crystal & space group & method & bandgap E$_g$ (QSGW + vertex) [eV] & minimum direct band gap from QSGW with vertex corrections [eV] \\
\hline
ScGaN2 & Pmc21 & QSGW with the vertex & 4.21 & 4.23 \\
tetragonal In$_2$GeSe & No. 122 & QSGW with the vertex & 0.54 & 0.54 \\